Simulation summary

AlB₂(10-12) on top of tetragonal GeO₂(110)
functional: r²SCAN+rVV10
shortest film–substrate distance: 1.71 Å
dipole potential step across the interface: -1.69 eV

Ni₃Se₂(10-11) on top of BaSnO₃(100)
functional: r²SCAN+rVV10
shortest film–substrate distance: 2.05 Å
dipole potential step across the interface: 0.160 eV

P63/mmc Ru(10-10) on P63mc BeO(10-10)
functional: r²SCAN+rVV10
shortest film–substrate distance: 2.13 Å
dipole potential step across the interface: 0.935 eV

Ag(110) on top of BAs(110)
functional: r²SCAN+rVV10
shortest film–substrate distance: 2.32 Å
dipole potential step across the interface: -0.819 eV

Cu(111) on top of HfSiO₄(100)
functional: r²SCAN+rVV10
shortest film–substrate distance: 1.98 Å
dipole potential step across the interface: 0.339 eV

Au(111) on top of CdCl₂(0001)
functional: r²SCAN+rVV10
shortest film–substrate distance: 3.30 Å
dipole potential step across the interface: 0.489 eV

Ag(111) on top of K₂S(111)
functional: r²SCAN+rVV10
shortest film–substrate distance: 3.18 Å
dipole potential step across the interface: 1.65 eV

Fm-3m Al(100) on Pm-3m KTaO3(100)
functional: r²SCAN+rVV10
shortest film–substrate distance: 1.80 Å
dipole potential step across the interface: 2.36 eV

P63/mmc C(0001) on Pnma TlF3(010)
functional: r²SCAN+rVV10
shortest film–substrate distance: 2.81 Å
dipole potential step across the interface: -2.99 eV

YCu₅(0001) on top of AlSb(111)B, lattice match 2
functional: r²SCAN+rVV10
shortest film–substrate distance: 2.55 Å
dipole potential step across the interface: -1.00 eV

IrO₂(101) on top of rhombohedral LaAlO₃(10-11), lattice match 3
functional: r²SCAN+rVV10
shortest film–substrate distance: 2.02 Å
dipole potential step across the interface: 2.15 eV

Ir(100) on top of MoO₃(100)
functional: r²SCAN+rVV10
shortest film–substrate distance: 1.95 Å
dipole potential step across the interface: -0.860 eV